Simulation summary

| Formula | Space group | System | Theory | Result |
|---|---|---|---|---|
| BaPoTeO$_6$ | P$\bar{6}$c2 | - | r²SCAN | net magnetization 0.0 μB per atom |
| MgMnTe$_2$ | Pna2$_1$ | - | a study of an altermagnet's splitting in HSE06 (with r2SCAN+rVV10's k-mesh correction) | HSE06-calculated average altermagnetic (AM) splitting of opposite-spin bands 0.007 eV |
| HfH$_3$ | Fm$\bar{3}$m | - | r²SCAN | mass per unit volume 11.18 g/cc; energy above the convex hull of competing phases 244 meV per atom; cohesion energy 3.50 eV per atom; N(E$_F$) 0.43 per eV per atom |
| ThMnCoSn2 | I4/mmm | - | r²SCAN | cell volume per atom 21 A^3/atom |
| Si | I$\bar{4}$2d | - | LAK | net magnetization 0.0 μB per atom |
| VMnB$_8$ | C2/m | - | r²SCAN | cell volume per atom 7 A^3/atom |
| NaCuNb$_2$S$_4$ | P2/m | ion: Na, by: vacancy, directions: 1 | a learned potential (on structures that it relaxed and DFT didn't) | Na vacancy migration barrier along the lowest-energy path (machine-learning potential) 0.73 eV |
| RbAu$_2$Br$_6$Cl | Cc | gap: HSE06, wavelength: 589, thickness: 500 | r2SCAN+rVV10 with independent particles and HSE06's gap, at long wavelengths | n(0) (IPA) 2.38; IPA birefringence Δn(0) in the static limit 0.575 |